Calculated properties

With rev-vdW-DF2, we obtain for the reaction SiBr2Cl2* → SiBrCl2* + Br* on Si-terminated NbSi2(10-12) (remark: this method missed its lab check) an Ea from the adsorbed reactant of 0.30 eV and a transition-state energy referenced to the vapor-phase reactant of -0.17 eV. Calculations on the reaction CN* → C* + N* on Si-terminated PtSi(011) (axes b < a < c) with rev-vdW-DF2 (remark: the surface itself rearranges; a much lower path may exist) yield a transition-state C–N bond length for the bond being broken of 2.12 Å, an abs(ν_imag) at the TS, rigid slab of 204 cm^-1, a net Bader charge on the adsorbate in the activated complex of -3.00 e and a ZPE correction to Ea,fwd of -0.05 eV.